Calculated properties

| crystal | space group | functional | remark | result |
|---|---|---|---|---|
| antimony selenide (101)/zinc tin phosphide (110) interface, fit 2 | - | r²SCAN+rVV10 with HSE06 band edges | - | band offset VBM(Sb₂Se₃) − VBM(ZnSnP₂) -0.443 eV; band offset CBM(Sb₂Se₃) − CBM(ZnSnP₂) -0.819 eV |
| Fm-3m ZrO2(111) on P63/mmc K3Bi(0001) | - | r²SCAN+rVV10 | - | work of separation W_sep 0.257 J/m²; minimum distance across the interface d_min 3.19 Å; interface dipole barrier 0.917 eV |
| indium monoselenide (0001) [P6₃/mmc] with a SrGa₂Te₄(010) overlayer | - | r²SCAN+rVV10 | - | work of separation W_sep 0.254 J/m²; minimum distance across the interface d_min 3.33 Å; interface dipole barrier -0.128 eV |
| SrN₂O₆(110)/potassium fluoride (100) interface, fit 2 | - | r²SCAN+rVV10 with HSE06 band edges | - | band offset VBM(SrN₂O₆) − VBM(KF) -0.0519 eV; band offset CBM(SrN₂O₆) − CBM(KF) -2.67 eV |
| interface of gallium arsenide with Al₀.₅₆₂₅Ga₀.₄₃₇₅As₀.₈₇₅P₀.₁₂₅, (001) orientation, at the in-plane lattice constant of GaAs | - | HSE06 with spin–orbit coupling | - | band offset CBM(Al₀.₅₆₂₅Ga₀.₄₃₇₅As₀.₈₇₅P₀.₁₂₅) − CBM(GaAs) 0.258 eV; band offset VBM(GaAs) − VBM(Al₀.₅₆₂₅Ga₀.₄₃₇₅As₀.₈₇₅P₀.₁₂₅) 0.375 eV; calculated bandgap of GaAs 1.30 eV; calculated bandgap of Al₀.₅₆₂₅Ga₀.₄₃₇₅As₀.₈₇₅P₀.₁₂₅ 1.94 eV |
| zinc monoantimonide (010)/OsAs₂(001) interface | - | r²SCAN+rVV10 with HSE06 band edges | - | band offset VBM(ZnSb) − VBM(OsAs₂) 0.375 eV |
| Mg₅CaAs₄ | P3̄m1, trigonal | r²SCAN | - | ΔH_f -0.95 eV atom⁻¹ |
| interface of aluminum arsenide with ZnₓMg₁₋ₓS (x = 0.25), (110) orientation, at the in-plane lattice constant of Ge | - | HSE06 with spin–orbit coupling | this method failed a lab check: barrier for electrons | band offset CBM(Zn₀.₂₅Mg₀.₇₅S) − CBM(AlAs) 0.0108 eV |
| Cmcm TiSi2(010) on I4/mmm TaNi2(001) | - | r²SCAN+rVV10 | - | work of separation W_sep 4.16 J/m²; minimum distance across the interface d_min 2.16 Å; contact potential difference V_CPD -1.00 eV |
| Bi₂GeO₅(100) with a silicon(100) overlayer | - | r²SCAN+rVV10 | - | work of separation W_sep 2.68 J/m²; minimum distance across the interface d_min 1.65 Å; interface dipole barrier -0.674 eV |
| arsenene/SnSb₂Te₄ bilayer | - | HSE06 with r²SCAN's spin-orbit shift | - | calculated bandgap of SnSb₂Te₄ 0.585 eV; calculated bandgap of arsenene 2.12 eV |
| indium nitride (101̄0) with a platinum(100) overlayer, fit 3 | - | r²SCAN+rVV10 | this method failed a lab check: work of separation | work of separation W_sep 2.83 J/m² |
| Al host with K solute at T = 550 K | - | r²SCAN | - | free energy of solute segregation to grain boundaries -1.79 eV; minimum segregation energy -2.53 eV; volume change per solute atom 22.2 Å³ |
| Sc₃SbTe₂ | R3̄m, rhombohedral | r²SCAN+rVV10 | - | magnetic moment 0.00 Bohr magnetons per atom |
| P63/mmc Lu(0001) on C2/c BeP2(11-1) | - | r²SCAN+rVV10 | this method failed a lab check: work of separation | work of separation W_sep 2.76 J/m² |
| interface of β-(AlₓGa₁₋ₓ)₂O₃ (x = 0.125) with β-Al₀.₅In₀.₂₅Ga₁.₂₅O₃, (010) orientation, at the in-plane lattice constant of β-Al₀.₅In₀.₂₅Ga₁.₂₅O₃ | - | a dielectric-dependent hybrid with spin–orbit coupling | - | band offset CBM(β-Al₀.₅In₀.₂₅Ga₁.₂₅O₃) − CBM(β-Al₀.₂₅Ga₁.₇₅O₃) 0.00858 eV; calculated bandgap of β-Al₀.₂₅Ga₁.₇₅O₃ 5.19 eV; calculated bandgap of β-Al₀.₅In₀.₂₅Ga₁.₂₅O₃ 5.13 eV |
| titanium(0001) with a zirconium(0001) overlayer | - | r²SCAN+rVV10 | - | work of separation W_sep 3.88 J/m²; minimum distance across the interface d_min 2.73 Å; contact potential difference V_CPD -0.352 eV |
| tetragonal germanium dioxide (110) with a cesium chloride (110) overlayer | - | r²SCAN+rVV10 | - | work of separation W_sep 0.470 J/m²; minimum distance across the interface d_min 2.31 Å; interface dipole barrier -2.27 eV |
| film of niobium(110) on indium tantalate (010) | - | r²SCAN+rVV10 with HSE06 band edges | this method failed a lab check: a barrier's change between two metals on one substrate | Schottky barrier to the conduction band 1.01 eV; Schottky barrier to the valence band 4.35 eV |
| AlInAs₂(100) [zincblende (110)] with a fcc cobalt(110) overlayer | - | r²SCAN+rVV10 | this method failed a lab check: work of separation | work of separation W_sep 2.78 J/m² |
| trimolybdenum silicide contact to germanium(111) | - | r²SCAN | - | γ_int 1.57 J/m² |
| Ta₃Ni electrode on hafnium oxide | - | r²SCAN | a learned potential made the glass; this method failed a lab check: effective work function on HfO₂ | effective workfunction Φ_eff 3.85 eV |
| Fd-3m TiW(110) [bcc (110)] on Pnma Ca3SiO(001) | - | r²SCAN+rVV10 | - | minimum distance across the interface d_min 2.52 Å; interface dipole barrier 2.69 eV |
| bilayer Nb2PdSe6 | - | r²SCAN+rVV10 | - | normal traction–separation stiffness 62.7 GPa/nm; in-plane interlayer spring constant per unit area (k_∥) 22.1 GPa/nm; vdW gap between facing atomic planes 2.36 Å |